Computed values

A two-dimensional structure of VSSe (2L, parallel, top-layer Se over bottom-layer S) was studied in LDA (VWN), where its net magnetic moment equals 0.0 μB per atom. Within GGA-PBE, CrAlTa2Ti4C4 (P-6m2) (superlattice with 1/1 periodicity) is found to have a net magnetic moment of 0.2 μB per atom.